Within r2SCAN-D4//ωB97X-D3(BJ), the gas-phase ion-pair dissociation e⁻ + WOCl₄(C₂H₄) → WCl₄(C₂H₄)⁺ + O⁻ + e⁻ (remark: not checked against measurements) is found to have an Eth (thermochemical, 0 K) of 12.38 eV.
the gas-phase ion-pair dissociation e⁻ + TiF₃Cl → TiF₂Cl⁺ + F⁻ + e⁻ was studied in r2SCAN-D4//ωB97X-D3(BJ) (remark: not checked against measurements), where its Eth (thermochemical, 0 K) equals 11.55 eV.
Within ωB97M-V//ωB97X-D3(BJ), dissociative electron ionisation of an isolated IrOBr molecule giving neutral IrBr, O⁺ and 2 outgoing electrons (remark: not checked against measurements) is found to have an Eth (thermochemical, 0 K) of 18.59 eV.
the gas-phase dissociative electron attachment e⁻ + iPrCp → C5H4⁻ (SMILES [C]1C=CC=C1) + iPr (parent molecule: isopropylcyclopentadienyl radical) was studied in r2SCAN-D4//ωB97X-D3(BJ) (remark: not checked against measurements), where its Eth (thermochemical, 0 K) equals 2.32 eV.
the EI fragmentation pathway CO + e⁻ → C⁺ + O + 2e⁻ (gas phase) was studied in r2SCAN-D4//ωB97X-D3(BJ) (remark: not checked against measurements), where its Eth (thermochemical, 0 K) equals 22.58 eV.
Within r2SCAN-D4//ωB97X-D3(BJ), dissociative electron ionisation of an isolated SiHCl molecule giving neutral SiH, Cl⁺ and 2 outgoing electrons (remark: not checked against measurements) is found to have an Eth (thermochemical, 0 K) of 17.43 eV.
Within CCSD(T)//ωB97X-D3(BJ), the dissociative attachment process e + CoFCl → F⁻ + CoCl in the gas phase (remark: not checked against measurements; spin-contaminated) is found to have an Eth (thermochemical, 0 K) of 1.98 eV.
the dissociative attachment process e + AlBr₂I → I⁻ + AlBr₂ in the gas phase was studied in ωB97M-V//ωB97X-D3(BJ) (remark: not checked against measurements), where its Eth (thermochemical, 0 K) equals 0.44 eV.
Within ωB97M-V//ωB97X-D3(BJ), the gas-phase dissociative electron attachment e⁻ + Al(allyl)3 → Al(allyl)2 + allyl⁻ (remark: not checked against measurements) is found to have an Eth (thermochemical, 0 K) of 2.35 eV.
Within B2GP-PLYP-D3(BJ)//ωB97X-D3(BJ), O atom elimination from As(O)H₂ upon gas-phase electron capture to leave the AsH₂⁻ anion (remark: not checked against measurements) is found to have an Eth (thermochemical, 0 K) of 2.04 eV.
the gas-phase dissociative electron attachment e⁻ + SiEtCl2 → SiCl2⁻ + C2H5 was studied in CCSD(T)//ωB97X-D3(BJ) (remark: not checked against measurements), where its Eth (thermochemical, 0 K) equals 0.71 eV.
Within ωB97M-V//ωB97X-D3(BJ), H atom elimination from GaH₂(NiPr₂) upon gas-phase electron capture to leave the GaH(NiPr₂)⁻ anion (remark: not checked against measurements) is found to have an Eth (thermochemical, 0 K) of 2.06 eV.